First-principles data

compound & symmetry & system & theory & defect formation energy [eV] \\
\hline
Hf₂Zr₂S₅Te₃ & P1, No. 1 & neutral tellurium-on-sulfur antisite defect (Te_S) (site 4 of 5), 24-atom cell, from the pure elements & rev-vdW-DF2 & 1.5 \\